Simulation summary

formula; symmetry; system; functional; remark; result
Zr₅TaRu₈Ga₂; P2/m, monoclinic; (100) plane strained biaxially by +1.6%; SevenNet-l3i5 (machine-learned potential); -; volume 17 A^3/atom
Pu2Pt2In; P4/mbm; -; PBEsol; not the ground state; E_f -0.8 eV atom⁻¹